Computed values

At the DFT-r2SCAN level, the (100) surface plane of N$_2$Ti$_3$ (space group C2/m) shows a workfunction of 3.50 eV.

At the HSE06, of the electrons alone, at long wavelengths level, pyrochlore lanthanum hafnium oxide shows a double refraction of 0.000 and an index of refraction (n) of 2.013.